* monoclinic zirconia [#14], Cu on the Zr site, charge 0, spin 1/2, about C1 symmetry, nucleus: Zr with 7 O at 2.05 to 2.28 Å, 2.11 Å from the atom with the most spin: r²SCAN on HSE06 geometries (remark: not checked against measurements) CQ(⁹¹Zr) -20.2 MHz